formula & case & method & remark & result \\
\hline
free-standing HfO2 slab (parent phase: tetragonal P42/nmc, orientation: (100), cation layers: 8) & indexing cell 3.6 Å × 3.6 Å × 5.2 Å, O-to-NH substitution density of 1 per 37 Å² per side & LDA on r²SCAN+rVV10 geometries & not checked against measurements; it may have no barrier to the lower form; rough, as the bare film leaves this phase; only metastable & energy change from the bare film (per O replaced by NH, taking up NH3 and giving off H2O, negative if favorable) 1.598 eV \\
a free-standing (0001) film of 6 cation layers cut from wurtzite (P63mc) ZnO & 2×2 cell, with 1 × (O²⁻ added on the positive face and O²⁻ taken off on the negative face) per 36 Å² cell & PBEsol on r²SCAN+rVV10 geometries & not checked against measurements; unsure, as the film's gap is nearly or fully closed in r2SCAN+rVV10; the bare film is only metastable & energy change from the bare film (per pair of charges put on the faces, negative if favorable) -0.929 eV \\